Calculated properties

Q: What does transition-state theory on r²SCAN+rVV10 give for isopropoxodimethylaluminium adsorbed on a full inhibitor layer of acetic acid (bound by AcOH + OH* → C2H3O2* + H2O; 5.4 per nm²) on amorphous Al2O3 surface with an OH density of 7.2 nm⁻² (1.11 nm² slab cell, gas phase at 10 Pa) (remark: not checked against measurements; one patch of a glass that a learned potential made; the reference layer relaxed to a lower form; the slab has a lower form; with estimated vibrations)?
A: The log10 of the equilibrium fractional coverage by the intact molecule, ignoring reactions (250 °C) is -4.6.

Q: What does transition-state theory on rev-vdW-DF2//r²SCAN+rVV10 give for HfI4 adsorbed on a full inhibitor layer of acetic acid (bound by AcOH → C2H3O2* + ½ H2; 6.7 per nm²) on pristine Cu(111) (1.48 nm² slab cell, gas phase at 10 Pa) (remark: not checked against measurements; with estimated vibrations)?
A: The log10 of the equilibrium fractional coverage by the intact molecule, ignoring reactions (250 °C) is -11.3.

Q: What does transition-state theory on rev-vdW-DF2//r²SCAN+rVV10 give for HfCl4 adsorbed on a full inhibitor layer of aniline (bound by aniline + OH* → C6H6N* + H2O; 2.7 per nm²), less one molecule per cell, on model native oxide of Mo: a-MoO3, 4.1 OH nm⁻² (1.46 nm² slab cell, gas phase at 10 Pa) (remark: not checked against measurements; one patch of a glass that a learned potential made; with estimated vibrations)?
A: The log10 of the equilibrium fractional coverage by the intact molecule, ignoring reactions (250 °C) is -2.7.

Q: What does transition-state theory on r²SCAN+rVV10 give for W(CO)6 adsorbed on amorphous SiO2 surface with an OH density of 4.1 nm⁻² (1.45 nm² slab cell, gas phase at 10 Pa) (remark: not checked against measurements; one patch of a glass that a learned potential made; the slab has a lower form)?
A: The log10 of the equilibrium fractional coverage by the intact molecule, ignoring reactions (250 °C) is -7.3.

Q: What does transition-state theory on optB88-vdW//r²SCAN+rVV10 give for HfCl4 adsorbed on a full inhibitor layer of benzoic acid (bound by PhCOOH + NH2* → C7H5O2* + NH3; 4.3 per nm²) on non-crystalline Si3N4 with 4.3 surface NH2 and 4.3 surface NH per square nanometer (1.16 nm² slab cell, gas phase at 10 Pa) (remark: not checked against measurements; one patch of a glass that a learned potential made; the slab has a lower form; with estimated vibrations)?
A: The log10 of the equilibrium fractional coverage by the intact molecule, ignoring reactions (250 °C) is -8.3.

Task: estimate the transition-state theory on optB88-vdW//r²SCAN+rVV10 result for bis(cyclopentadienyl)dimethylhafnium adsorbed on a full inhibitor layer of acetic acid (bound by AcOH + OH* → C2H3O2* + H2O; 6.7 per nm²) on amorphous HfO2 surface with an OH density of 6.7 nm⁻² (1.19 nm² slab cell, gas phase at 10 Pa) (remark: not checked against measurements; one patch of a glass that a learned potential made; with estimated vibrations).
Answer: log10 of the equilibrium fractional coverage by the intact molecule, ignoring reactions (250 °C) -5.0

Q: What does transition-state theory on rev-vdW-DF2//r²SCAN+rVV10 give for Hf(NO3)4 adsorbed on a full inhibitor layer of acetic acid (bound by AcOH → C2H3O2* + ½ H2; 7.4 per nm²), less one molecule per cell, on pristine W(110) (1.48 nm² slab cell, gas phase at 10 Pa) (remark: not checked against measurements; the adsorbed precursor is ionized, so this holds only at about one per cell; with estimated vibrations)?
A: The log10 of the equilibrium fractional coverage by the intact molecule, ignoring reactions (250 °C) is -4.7.

Q: What does transition-state theory on r²SCAN+rVV10 give for bis(ethylcyclopentadienyl)ruthenium adsorbed on a full inhibitor layer of benzenethiol (bound by PhSH → C6H5S* + ½ H2; 2.8 per nm²) on pristine (100) surface of TiN (1.78 nm² slab cell, gas phase at 10 Pa) (remark: not checked against measurements; with estimated vibrations)?
A: The log10 of the equilibrium fractional coverage by the intact molecule, ignoring reactions (250 °C) is -7.4.

Task: estimate the transition-state theory on rev-vdW-DF2//r²SCAN+rVV10 result for RuO4 adsorbed on a full inhibitor layer of methanesulfonic acid (bound by MeSO3H → CH3SO3* + ½ H2; 5.7 per nm²), less one molecule per cell, on pristine Ru(0001) (1.57 nm² slab cell, gas phase at 10 Pa) (remark: not checked against measurements; its electronic state is in doubt; with estimated vibrations).
Answer: log10 of the equilibrium fractional coverage by the intact molecule, ignoring reactions (250 °C) 0.0

Q: What does transition-state theory on HSE06-D3(BJ)//r²SCAN+rVV10 give for bis(ethylcyclopentadienyl)ruthenium adsorbed on a full inhibitor layer of acetic acid (bound by AcOH + OH* → C2H3O2* + H2O; 3.4 per nm²), less one molecule per cell, on model native oxide of W: a-WO3, 4.1 OH nm⁻² (1.46 nm² slab cell, gas phase at 10 Pa) (remark: not checked against measurements; its electronic state is in doubt; one patch of a glass that a learned potential made; with estimated vibrations)?
A: The log10 of the equilibrium fractional coverage by the intact molecule, ignoring reactions (250 °C) is -4.7.

Task: estimate the transition-state theory on r²SCAN+rVV10 result for MoCl5 adsorbed on a full inhibitor layer of ethanol (bound by EtOH → C2H5O* + ½ H2; 5.9 per nm²), less one molecule per cell, on pristine Mo(110) (1.54 nm² slab cell, gas phase at 10 Pa) (remark: not checked against measurements; the inhibitors move aside, over an unknown barrier; the reference layer relaxed to a lower form; with estimated vibrations).
Answer: log10 of the equilibrium fractional coverage by the intact molecule, ignoring reactions (400 °C) 0.0